First-principles data

* V3Zn in Pm-3n, #223, in the V3Au lattice: GGA-PBEsol calculated bandgap energy 0.00 eV
* Ag2HgSnSeS3 in Cm, #8: HSE calculated bandgap energy 0.83 eV
* Ge2STe in Cm, #8: DFT-LDA calculated bandgap energy 0.47 eV
* MgCdSe2 in P4/mmm: HSE calculated bandgap energy 0.38 eV
* Mg3BN3 in P4/mmm, +3.6% shear strain between [110] and [001]: rSCAN calculated bandgap energy 0.73 eV
* Cd2Zn2STe3 in Pm, on the lattice of Hg2Zn2STe3: GGA-PBEsol calculated bandgap energy 0.00 eV
* CuAu-ordered copper aluminium diselenide, [110] axis strained uniaxially by -1.6%: rVV10 calculated bandgap energy 0.76 eV [lab value: unstrained CuAlSe2 (chalcopyrite, I-42d): band gap 2.67 eV (298 K)]
* MoRh in Cmmm, on the lattice of VRh: HSE calculated bandgap energy 0.00 eV [lab value: unstrained MoRh (phase not stated): band gap 0 eV (a metal, no gap)]
* I8BrCl3 in P1, #1, -1.5% biaxial strain parallel to (100): r²SCAN+D3(BJ) calculated bandgap energy 1.63 eV
* silicon dioxide (SiO2) in I4/m, #87: GW (G0W0 from r²SCAN) calculated bandgap energy 9.69 eV [lab value: SiO2 (phase not stated): band gap 9.0 eV (300 K)]
* ferroelectric lithium tantalate in R3c, #161: HSEsol calculated bandgap energy 5.28 eV [lab value: band gap 4.7 eV]
* LaSc2Ga3 in P4/mmm, +1.6% biaxial strain in the (001) plane: HSE calculated bandgap energy 0.00 eV